Calculated properties

Q: What does RPBE give for a BaCuN(0 0 1) slab in C2/c?
A: The adsorption energy of N by RPBE is 0.77 eV.

Q: What does RPBE give for a FeNb2O3(0 0 1) slab in P4/mmm?
A: The adsorption energy of N by RPBE is -0.82 eV.